DFT results

Calculations on a surface Al atom (bonded to 3 O, and to Cl of the adsorbate; 0.2 Å below the adsorbate-free surface's top heavy atom) beside reacted SiCl4 (split into Cl2Si (on O) and 2 × Cl (on Al)) on bare amorphous Al2O3 (coverage 0.90 per nm²) with HSE06 ΔSCF on r2SCAN+rVV10 geometries (remark: its lab check passed, but had no case like this; one small patch, and a learned potential made the glass; its calibration, in a metal, may not carry over; other products may be lower) yield a core-level Al 2p3/2 binding energy (from the vacuum level of the adsorbate-free surface, calibrated to one measured line) of 80.60 eV.
Calculations on a surface Al atom (bonded to 3 N, and to Cl of the adsorbate; 1.8 Å below the adsorbate-free surface's top heavy atom) beside reacted SiCl4 (split into Cl3Si (on F) and Cl (on Al)) on AlN(0001) slab with three F adatoms per four first-layer Al atoms (coverage = 1.00/nm2) with r2SCAN ΔSCF on r2SCAN+rVV10 geometries (remark: its lab check passed, but had no case like this; the slab has an unscreened polarization field; the slab's own field lowers the top's lines by roughly 0.55 eV against the substrate's; its calibration, in a metal, may not carry over; other products may be lower) yield a core-level Al 2p3/2 binding energy (from the vacuum level of the adsorbate-free surface, calibrated to one measured line) of 80.63 eV.
With RPBE ΔSCF on r2SCAN+rVV10 geometries, we obtain for a surface Al atom (bonded to 6 Ru and 3 Al, and to Ti of the adsorbate; level with the adsorbate-free surface's top heavy atom) beside intact adsorbed Ti(NMe2)4 on bare (110) face of RuAl (coverage = 1.00/nm2) (remark: its lab check passed, but had no case like this; its calibration, in a metal, may not carry over) a core-level Al 2p3/2 binding energy (from the Fermi level, calibrated to one measured line) of 72.03 eV.